Computed values

When a B dopant on a Se site (B_Se) in antimonselite (Sb2Se3) (substitutional on Wyckoff site 4c, surrounded by 5 antimony atoms at a mean 3.00 Å, atoms taken from and returned to the pure elements) is calculated with HSE06 (remark: a lower state may be missing; an unsure finite-size correction; not checked against measurements), the ΔEf(q = +5) with the Fermi energy at the VBM is -1.16 eV.